DFT results

## Cd₂OSe (110) [I4̄2d, no. 122], 3.9 Å thick film
hybrid DFT (HSE06) results
calculated min. direct gap: 2.888 eV

## Nb₅Si₃ [Fmmm, no. 69], Ti at the Nb position (Ti_Nb) (11-fold site), 1 in every 20 substituted
hybrid DFT (HSE06) results
remark: doubtful: it includes the strain energy of another functional's geometry
substitution energy: -0.21 eV

## Pd₅InSe [P4/mmm, no. 123], Br at the Se position (Br_Se), 1 in every 4 substituted
r²SCAN-L results
N(E) within ~0.4 eV of EF: 0.448 states/eV per atom

## PdZrMoSe₆ [Cm, no. 8], neutral Se monovacancy (V_Se) (site 4 of 6), 27-atom supercell
OFR2 results
N(E) within ~0.4 eV of EF: 0.339 states/eV per atom

## YCuP (112̄0) [P6̄m2, no. 187], 9.7 Å thick film
hybrid DFT (HSE06) results
calculated electronic band gap: 0.00 eV

## Pt₂Ni₂Cu₅Al (100) [C2, no. 5], 6.3 Å thick film
HISS results
remark: doubtful: it includes the strain energy of another functional's geometry
surface energy: 1.58 J/m²

## Ta₄Mo₅ [Fmmm, no. 69]
DFT (PBEsol) results
atomic volume: 16.2 Å^3/atom

## CsYCdBr₆ [P312, no. 149], neutral Br self-interstitial (Brᵢ), 27-atom supercell
DFT (r2SCAN) results
largest atomic shift in the host crystal: 1.122 Å

## AlB₃PAs₃ [Pm, no. 6], neutral As on the P site (As_P), 32-atom supercell
hybrid DFT (HSE06) results
N(E) within ~0.4 eV of EF: 0.006 states/eV per atom

## Ba₄Pd₈As₄Bi₃Sb [Amm2, no. 38]
DFT (r2SCAN) results
mass per unit volume: 8.536 g/cm³
avg. NN distance rNN: 2.828 Å
a: 6.656 Å
unit-cell parameter b: 6.644 Å
unit-cell parameter c: 21.55 Å
Sb–neighbour distance averaged over the 6 closest atoms: 2.814 Å

## Sc₄BBi₂ [I4/mmm, no. 139]
DFT (PBEsol) results
lowest optical-branch frequency at the BZ center (negative for an imaginary mode): 65.85 cm^-1

## Sc₃HfPt₁₂ [P4/mmm, no. 123], neutral Pt monovacancy (V_Pt) (site 1 of 5), 32-atom supercell
rMS-RPBEl results
N(E) within ~0.4 eV of EF: 0.543 states/eV per atom

## Ir₈Cu [I4/mmm, no. 139]
hybrid DFT (HSE06) results
N(E) within ~0.2 eV of EF: 0.791 states/eV per atom

## Lu₂Te₃ (112̄0) [R3̄, no. 148], 11.0 Å thick film
DFT (PBEsol) results
E_vac − E_VBM: 5.49 eV

## ordered Mg₀.₁₂₅Zn₀.₈₇₅S₀.₆₂₅Se₀.₃₇₅ [Cm, no. 8], As at the S position (As_S) (site 3 of 5), 1 in every 10 substituted
DFT-LDA results
calculated HOMO-LUMO gap: 0.000 eV

## AlB2-type YB₂, Se at the B position (Se_B), 1 in every 36 substituted
DFT (PBEsol) results
substitution energy: -0.27 eV

## Ca₅Pd₂ (001) [C2/c, no. 15], 11.3 Å thick film
DFT-LDA results
workfunction: 3.14 eV

## BaPtIn₃ [P4/nmm, no. 129], neutral In self-interstitial (Inᵢ), vs. pure elements, 30 atoms/cell
PET-OMat-S (machine-learned potential) results
formation energy E_f: 1.08 eV

## MoP [P3m1, no. 156], Lu at the Mo position (Lu_Mo), 1 in every 18 substituted
SCAN+rVV10 results
N(E) within ~0.4 eV of EF: 0.399 states/eV per atom

## ScSbO₄ [P2₁/c, no. 14], neutral Sb monovacancy (V_Sb), 24-atom supercell
AM05 results
remark: doubtful: the moment doesn't fit the electron count, so bands are partly filled on this k-mesh
total magnetic moment per cell: 3.828 μB
largest local spin magnetic moment μ_spin: 0.922 μB

## FeCoTe4 [P2/m], sheet, 1 layer
rVV10 results
N(E) within ~0.2 eV of EF: 0.802 states/eV per atom
largest local spin magnetic moment μ_spin: 1.686 μB

## Y₂Si₃ [C2/m, no. 12]
DFT (r2SCAN) results
N(E) within ~0.4 eV of EF: 0.274 states/eV per atom

## Hg2ZnCd7S4Se6 [Cm]
Stillinger-Weber (force field) results
aggregate shear-wave velocity VS: 2.313 km/s
elastic Debye temperature θD: 258.6 K

## Ca2MnO4 [Cmce]
DFT (PBEsol) results
remark: not the ground state
calculated max. energy gap near EF: 0.458 eV
calculated HOMO-LUMO gap: 0.458 eV

## AgIn₃P₂Te₂ [P4̄m2, no. 115]
DFT-LDA results
shear modulus (VRH average): 20.90 GPa
VRH Young's modulus: 56.03 GPa
single-crystal elastic constant C11: 90.10 GPa
single-crystal elastic constant C12: 35.09 GPa
single-crystal elastic constant C13: 49.12 GPa

## Zr2SSe3, sheet
hybrid DFT (HSE06) results
remark: doubtful
E_vac − E_VBM: 6.34 eV

## ZnHfO3 [R3c]
MACE-MPA-0 (machine-learned potential) results
remark: doubtful
atomic volume: 12.1 Å^3/atom

## Nb₄NiPdS₈ [P1̄, no. 2]
WC results
N(E) within ~0.4 eV of EF: 0.610 states/eV per atom

## Nb₂CrFe₃ [R3̄m, no. 166]
PBEsol+DMFT results
max. long-lived d moment (PM state): 0.403 μB
instantaneous d-shell moment (maximum over sites): 1.980 μB

## FeIr₆Pt [P4/mmm, no. 123], neutral Pt monovacancy (V_Pt), 32-atom supercell
TM results
remark: doubtful
total magnetic moment per cell: 10.37 μB

## B20 PtAl [P2₁3, no. 198], Fe at the Pt position (Fe_Pt), 1 in every 16 substituted
DFT (PBEsol) results
substitution energy: 1.99 eV

## Ru₂AuAl₃ (110) [P4/mmm, no. 123], 4.3 Å thick film
MS0 results
workfunction: 4.74 eV